tetragonal Fe2Co2Al3Si [P4/mmm, #123], P4/mmm ordering, 8% unlike pairs | r2SCAN (remark: doubtful) | DOS within ~0.4 eV of E_F: 0.579 states/eV per atom | largest single-site spin moment (m_max): 0.625 μB
Au4In3Sn3Sb2 [R3m], +1% biaxial strain in the (0001) plane | HSE06 | DOS within ~0.4 eV of E_F: 0.376 states/eV per atom